We ran r2SCAN on RhZrLa (P4/nmm) and found that its formation energy from the elements is -0.6 eV atom⁻¹. We ran r2SCAN on AlGa4Pd3Sr2 (P-4m2) and found that its formation energy from the elements is -0.7 eV atom⁻¹. When C22H26N4O2S2 (P-1) is calculated with r²SCAN+SOC, the spin splitting of the valence band is 0.00 meV, the spin-splitting parameter α of the valence band is 0.00 eV Å, the spin-orbit-induced spin splitting in the conduction band is 0.00 meV and the conduction band spin splitting parameter α_c is 0.00 eV Å. When Rb2H2Te (C2/c) is calculated with r2SCAN, the r2SCAN gap without SOC is 3.59 eV. When RuTi4Hf (C2/m) is calculated with r2SCAN, the Hf 5d partial density of states at the Fermi level per eV per Hf atom is 0.48, the Ti 3d partial density of states at the Fermi level per eV per Ti atom is 0.85 and the Ru 4d partial density of states at the Fermi level per eV per Ru atom is 0.15. We ran r2SCAN on Zr4BiN2S (P-6m2) and found that its imaginary part of the interband dielectric function at 3 eV is 12 and its imaginary part of the interband dielectric function at 5 eV is 8.0. We ran r2SCAN on Ca2La2Ir (P4/mmm) and found that its small-sphere absorption in water over the 400–700 nm range is 29 μm²/μm³ and its small-sphere absorption in water over the 700–1350 nm range is 6.1 μm²/μm³. When Ti3GeC (Pnma) is calculated with r2SCAN, the intraband plasma frequency is 3.24 eV, the Fermi-surface rms average of v_F is 3.15 ×10⁵ m/s, the figure of merit ρ_0λ is 15.7 ×10⁻¹⁶ Ω m², the plasma frequency along the direction where it is lowest is 1.55 eV, the highest plasma frequency ω_p in any direction is 4.85 eV and the product of bulk resistivity and mean free path (ρ_0λ) along the optimal axis is 7.45 ×10⁻¹⁶ Ω m². When C14H16N2O6S2 (P21/c) is calculated with r²SCAN+rVV10 shifted to the HSE06 gap, the long-wavelength refractive index is 1.74, the high-frequency dielectric constant ε_∞ is 3.04, the refractive index n (λ = 589 nm) is 1.79, the Δn (long-wavelength limit) is 0.138, the birefringence (λ = 589 nm) is 0.160 and the Abbe no. is 22. We ran r²SCAN+rVV10 on La7AsS5 (Cmcm) and found that its density of states at the Fermi energy is 0.50 per eV per atom. When Na5FrAs2 (Immm) is calculated with HSE06, the calculated E_g (direct) is 0.33 eV, the calculated fundamental gap including spin–orbit effects is 0.28 eV and the calculated SOC-corrected minimum direct gap is 0.28 eV. We ran r²SCAN+rVV10 on Hg2Tl2Te (R-3m) and found that its formation energy from the elements is -0.2 eV atom⁻¹.